Compound, Case, Method, Remark, Result
RuH(PF₂)(PF₃)* → RuH(PF₂)* + PF₃* on Ru(0001), -, optB88-vdW//rev-vdW-DF2, this method puts whole depositions too far uphill, ΔE_rxn (species adsorbed separately) -0.16 eV
clean Mo(110) surface, "reaction MoCl5 → MoCl4* + Cl* at a full inhibitor layer of thiophene (bound by thiophene → C4H4S*; 2.6 per nm²), less one molecule per cell,, slab cell with a surface area of 1.54 nm²", r2SCAN+rVV10, not checked against measurements, ΔE_rxn (separated reactants → adsorbed products) -7.11 eV